Computed values

Formula  Space group  Method  Mixing enthalpy with respect to P4mm KNbO3 and P4mm KTaO3 [meV atom⁻¹]
K2TaNbO6  I4mm  MACE-MPA-0 (machine-learned potential)  0.658